We ran r2SCAN meta-GGA on a neutral Ni vacancy defect (Vac_Ni) in hexagonal nickel selenide in P63/mmc, hexagonal (under nickel-rich conditions) and found that its unrelaxed formation energy is 0.65 eV and its change of net moment is 1.9 μB.
When a neutral As vacancy in ZnAs2 in P21/c (site 4e at 0.24 0.51 0.94, As-rich) is calculated with r2SCAN meta-GGA, the unrelaxed formation energy is 2.85 eV and the change of net moment is 1 μB.
We ran r2SCAN meta-GGA on a neutral O vacancy in CaInIrO6 in P-31c (O-rich) and found that its unrelaxed formation energy is 1.98 eV and its change of net moment is -1.9 μB.
We ran r2SCAN meta-GGA on a neutral Fe vacancy defect (Vac_Fe) in cubic Co7Fe in Fm-3m, cubic (under iron-rich conditions) and found that its unrelaxed formation energy is 2.21 eV and its change of net moment is -2.1 μB.
When a neutral Ag vacancy defect (Va_Ag) in epsilon-silver vanadium oxide (under silver-rich conditions) is calculated with r2SCAN meta-GGA, the unrelaxed formation energy is 1.83 eV and the change of net moment is 1 μB.
We ran r2SCAN meta-GGA on a neutral Fe vacancy defect (Vac_Fe) in Heusler Fe2SnTi in Fm-3m, cubic (under iron-rich conditions) and found that its unrelaxed formation energy is 0.30 eV and its change of net moment is 2.3 μB.
When a neutral N vacancy defect (Vac_N) in cubic Mg4N12P6S in I-43m, cubic (under nitrogen-rich conditions) is calculated with r2SCAN meta-GGA, the unrelaxed formation energy is 4.38 eV and the change of net moment is 1 μB.
We ran r2SCAN meta-GGA on a neutral As vacancy defect (Vac_As) in orthorhombic AsBePSn in I212121, orthorhombic (under arsenic-rich conditions) and found that its unrelaxed formation energy is 2.91 eV and its change of net moment is 1 μB.
When a neutral Se vacancy in rock-salt LaSe in Fm-3m (Se-rich) is calculated with r²SCAN+rVV10, the unrelaxed formation energy is 5.18 eV.
When a neutral Rh vacancy defect (Vac_Rh) in cubic Rh3Ti in Pm-3m, cubic (under rhodium-rich conditions) is calculated with r2SCAN meta-GGA, the unrelaxed formation energy is 2.67 eV and the change of net moment is 0.0 μB.
When a neutral Mg vacancy in MgGeAs2 in I-42d (Mg-rich) is calculated with r2SCAN meta-GGA, the unrelaxed formation energy is 3.97 eV.
We ran r2SCAN meta-GGA on a neutral Se vacancy defect (Vac_Se) in tetragonal Cu3SbSe4 in I-42m, tetragonal (under selenium-rich conditions) and found that its unrelaxed formation energy is 2.07 eV and its change of net moment is 0.0 μB.
We ran r2SCAN meta-GGA on a neutral Cu vacancy defect (Vac_Cu) in orthorhombic CuHf2Si4 in Cmcm, orthorhombic (under copper-rich conditions) and found that its unrelaxed formation energy is 1.50 eV and its change of net moment is 0.0 μB.
We ran r2SCAN meta-GGA on a neutral Fe vacancy defect (Vac_Fe) in orthorhombic Al5Co6Fe in Cmmm, orthorhombic (under iron-rich conditions) (remark: ends as Co on Fe's site beside a vacancy of Co) and found that its unrelaxed formation energy is 3.18 eV and its change of net moment is 1.2 μB.
We ran r²SCAN+rVV10 on a neutral Ag vacancy defect (Vac_Ag) in monoclinic AgF7Ru in P21/c, monoclinic (under silver-rich conditions) and found that its unrelaxed formation energy is 4.65 eV and its change of net moment is 1 μB.
When a neutral N vacancy defect (Vac_N) in orthorhombic AsCa4NTe in Cmcm, orthorhombic (under nitrogen-rich conditions) is calculated with r²SCAN+rVV10, the unrelaxed formation energy is 4.02 eV.
When a neutral S vacancy in ZnSc4N2S in P-6m2 (S-rich) is calculated with r2SCAN meta-GGA, the unrelaxed formation energy is 4.36 eV and the change of net moment is 0.0 μB.
We ran r2SCAN meta-GGA on a neutral Cu vacancy defect (Vac_Cu) in rhombohedral CuO12P3TiZn in R3c, rhombohedral (under copper-rich conditions) (remark: ends as Zn on Cu's site beside a vacancy of Zn) and found that its unrelaxed formation energy is 7.30 eV and its change of net moment is 1 μB.
We ran r2SCAN meta-GGA on a neutral O vacancy defect (Vac_O) in ilmenite-type zinc metagermanate in R-3, rhombohedral (under oxygen-rich conditions) and found that its unrelaxed formation energy is 5.27 eV and its change of net moment is 0.0 μB.
When a neutral Ru vacancy defect (Vac_Ru) in orthorhombic RuSiY in Pnma, orthorhombic (under ruthenium-rich conditions) is calculated with r2SCAN meta-GGA, the unrelaxed formation energy is 1.99 eV and the change of net moment is 0.0 μB.
We ran r2SCAN meta-GGA on a neutral Pd vacancy defect (Vac_Pd) in trigonal Pd2Se3Tl in P-3m1, trigonal (Wyckoff position 3e at (0.5, 0, 0), Pd-rich limit) and found that its unrelaxed formation energy is 2.45 eV and its change of net moment is 0.0 μB.
When a neutral O vacancy in BaCoOS in Cmcm (O-rich) is calculated with r2SCAN meta-GGA, the unrelaxed formation energy is 4.95 eV and the change of net moment is 0.0 μB.
When a neutral Ni vacancy defect (Vac_Ni) in trigonal NiS6Ti3 in P-31c, trigonal (under nickel-rich conditions) is calculated with r2SCAN meta-GGA, the unrelaxed formation energy is 0.58 eV and the change of net moment is -0.2 μB.
We ran r2SCAN meta-GGA on a neutral Sn vacancy in TiSnO4 in I41md (Sn-rich) and found that its unrelaxed formation energy is 13.06 eV and its change of net moment is 2 μB.